DFT results

Within HSE (33% exact exchange) defect energies in mass action, SnS (dopant: Na, doping density: 10^18.85/cm³, growth: 300 °C at anion share 1) (remark: in holes, at the solubility limit) is found to have a log10 of the doping limit per cm³ of 19.01.
strontium zinc oxysulfide in P63mc was studied in DFT (r2SCAN), where its energy of formation equals -2.05 eV/atom.